Relaxed structures from a DFT study of the aqueous cleavage of the Si-O bond of Si(OH)2-O in the ring Si(OH)2O(SiH2O)4 (a cluster model of SiO2) by H3PO4 with H3O⁺; 3 further explicit waters, its parts already together

They can include metastable forms and fragments. Learned potentials proposed many of the starting structures.

The reactants' complex (22 H, 15 O, 1 P and 5 Si atoms, charge +1, singlet), relaxed in B3LYP-D4 in a continuum of water:
43
pbc="F F F"
O -1.022 -0.289 0.192
Si -0.881 1.104 1.037
O -1.745 2.315 0.414
O 0.724 1.481 1.042
Si 2.037 1.061 1.966
O 1.835 -0.466 2.498
Si 1.976 -2.097 2.462
O 0.524 -2.752 2.103
Si -1.068 -2.968 2.414
O -1.663 -1.702 3.264
Si -1.611 -0.166 3.817
O -1.32 0.87 2.579
O 1.005 -1.54 -0.801
P 1.433 -1.019 -2.204
O 2.176 -2.287 -2.768
O 2.565 0.055 -2.055
O 0.29 -0.538 -3.043
O -2.508 2.061 -2.166
O -0.173 1.99 -3.229
O 1.626 2.453 -1.422
O -2.315 -0.618 -2.07
H -1.665 -0.411 -0.564
H -2.051 2.294 -0.528
H 3.222 1.168 1.096
H 2.107 1.956 3.134
H 2.944 -2.502 1.426
H 2.39 -2.538 3.809
H -1.234 -4.18 3.241
H -1.784 -3.085 1.132
H -0.519 -0.03 4.8
H -2.926 0.161 4.398
H 0.22 -1.06 -0.375
H 2.607 -2.174 -3.633
H 2.27 0.991 -1.83
H -2.705 1.092 -2.221
H -2.884 -1.379 -2.261
H -0.009 0.982 -3.241
H 0.482 2.329 -2.535
H -1.117 2.117 -2.855
H 1.29 2.308 -0.51
H 2.194 3.24 -1.396
H -3.252 2.537 -2.567
H -1.467 -0.765 -2.55

The products' complex (22 H, 15 O, 1 P and 5 Si atoms, charge +1, singlet), relaxed in B3LYP-D4 in a continuum of water:
43
pbc="F F F"
O -0.807 -2.069 0.607
Si 0.219 -1.402 -0.442
O 1.618 -2.205 -0.267
O -0.288 -1.45 -1.973
Si -1.362 -1.133 -3.168
O -1.271 0.454 -3.567
Si -0.868 1.968 -3.111
O -1.689 2.344 -1.711
Si -3.3 2.372 -1.293
O -3.642 0.999 -0.484
Si -3.976 0.248 0.937
O -2.603 -0.359 1.618
O -0.051 2.603 0.393
P 0.624 1.322 0.976
O 2.052 1.575 1.306
O -0.234 0.912 2.214
O 0.437 0.214 -0.12
O 2.625 -2.136 2.297
O 3.866 -1.034 -1.233
O 3.901 -0.151 1.245
O 0.758 -0.772 3.78
H -1.558 -1.531 0.965
H 2.429 -1.865 -0.721
H -2.727 -1.429 -2.693
H -0.986 -1.93 -4.348
H -1.287 2.889 -4.18
H 0.564 2.063 -2.783
H -3.503 3.541 -0.42
H -4.093 2.416 -2.535
H -4.605 1.229 1.848
H -4.829 -0.918 0.657
H -0.677 2.495 -0.375
H 2.219 -2.415 1.444
H 0.206 0.223 2.882
H 3.076 -2.914 2.664
H 3.507 -0.951 1.739
H -1.895 0.246 1.941
H 4.615 -1.57 -1.544
H 3.724 -0.357 -1.916
H 3.982 -0.442 0.282
H 3.165 0.573 1.269
H 1.444 -1.299 3.298
H 1.224 -0.351 4.52

An intermediate (22 H, 15 O, 1 P and 5 Si atoms, charge +1, singlet), relaxed in B3LYP-D4 in a continuum of water:
43
pbc="F F F"
O -0.03 -1.826 1.728
Si -0.356 -0.693 0.541
O 0.442 0.781 0.506
O -1.332 -1.124 -0.716
Si -1.27 -1.328 -2.332
O -0.457 -0.06 -3.024
Si -0.558 1.591 -3.065
O -1.498 2.112 -1.841
Si -2.904 2.481 -1.09
O -3.442 1.185 -0.255
Si -3.279 0.179 1.033
O -1.702 -0.005 1.463
O 3.088 -1.651 -1.966
P 2.549 -1.017 -0.674
O 3.526 -1.524 0.421
O 2.639 0.543 -0.813
O 1.11 -1.391 -0.365
O 2.431 -1.515 2.755
O -0.891 0.927 3.723
O 1.581 0.888 3.763
O 1.966 -1.054 -4.133
H -0.683 -1.833 2.444
H -0.026 1.533 0.894
H -2.662 -1.341 -2.821
H -0.538 -2.549 -2.709
H -1.155 1.987 -4.356
H 0.804 2.124 -2.895
H -2.633 3.599 -0.165
H -3.926 2.823 -2.099
H -3.949 0.794 2.198
H -3.905 -1.107 0.677
H 2.638 -1.381 -2.872
H 3.163 -1.524 1.379
H 1.853 0.946 -0.332
H 2.756 -2.182 3.381
H 1.52 -1.799 2.479
H -1.25 0.553 2.837
H 0.191 0.893 3.728
H -1.223 0.361 4.442
H 1.954 0.036 3.421
H 1.929 1.583 3.181
H 2.429 -0.341 -4.602
H 1.1 -0.675 -3.869

An intermediate (22 H, 15 O, 1 P and 5 Si atoms, charge +1, singlet), relaxed in B3LYP-D4 in a continuum of water:
43
pbc="F F F"
O 0.026 -1.918 1.613
Si -0.209 -0.749 0.448
O 0.53 0.732 0.577
O -1.348 -1.012 -0.7
Si -1.434 -1.191 -2.325
O -0.598 0.036 -3.055
Si -0.624 1.689 -3.097
O -1.385 2.249 -1.767
Si -2.701 2.659 -0.888
O -3.289 1.329 -0.135
Si -3.248 0.222 1.059
O -1.659 -0.056 1.537
O 3.059 -1.68 -2.095
P 2.604 -1.019 -0.766
O 3.511 -1.447 0.345
O 2.645 0.544 -1.031
O 1.116 -1.373 -0.511
O 2.447 -1.791 2.604
O -0.824 0.717 3.776
O 1.965 0.546 3.655
O 1.802 -0.973 -4.209
H -0.636 -1.971 2.319
H 0.083 1.448 1.049
H -2.86 -1.106 -2.687
H -0.811 -2.451 -2.763
H -1.353 2.117 -4.307
H 0.773 2.154 -3.087
H -2.277 3.651 0.118
H -3.758 3.17 -1.782
H -3.905 0.758 2.266
H -3.856 -1.029 0.591
H 2.551 -1.412 -2.947
H 2.969 -1.653 1.712
H 1.953 0.99 -0.481
H 1.506 -1.994 2.301
H 2.365 -0.884 3.054
H -1.354 0.267 2.491
H -1.133 0.151 4.501
H 0.162 0.649 3.786
H 2.417 0.752 4.49
H 2.246 1.24 3.035
H 0.933 -0.64 -3.904
H 1.599 -1.722 -4.791

An intermediate (22 H, 15 O, 1 P and 5 Si atoms, charge +1, singlet), relaxed in B3LYP-D4 in a continuum of water:
43
pbc="F F F"
O 2.267 2.494 0.117
Si 0.942 1.199 -0.388
O -0.083 2.503 -0.606
O 1.083 0.526 1.085
Si 0.757 -0.502 2.303
O -0.178 -1.744 1.795
Si -0.436 -3.165 1.041
O 0.337 -3.179 -0.425
Si 1.871 -2.945 -1
O 1.819 -1.899 -2.247
Si 1.949 -0.365 -2.811
O 1.964 0.705 -1.564
O -2.07 -0.77 -2.562
P -1.829 0.06 -1.294
O -0.356 0.089 -0.899
O -2.288 1.518 -1.63
O -2.698 -0.538 -0.171
O -2.839 0.631 2.041
O 1.499 3.448 2.399
O -1.591 -3.225 -2.497
O -1.251 2.869 1.98
H 2.058 2.916 1.023
H 0.313 3.385 -0.685
H 0.015 0.217 3.354
H 2.041 -1.036 2.8
H -1.872 -3.326 0.768
H 0.106 -4.258 1.872
H 2.38 -4.233 -1.501
H 2.692 -2.392 0.098
H 0.811 -0.103 -3.709
H 3.242 -0.225 -3.506
H -1.873 -1.804 -2.541
H 3.179 2.158 0.151
H -1.59 2.173 -1.347
H -2.588 0.069 2.791
H -2.717 -0.056 0.765
H -2.25 1.427 2.085
H 0.523 3.318 2.396
H 1.632 4.402 2.512
H -0.887 -3.331 -1.821
H -1.202 -3.533 -3.331
H -1.067 2.879 1.019
H -1.814 3.643 2.14
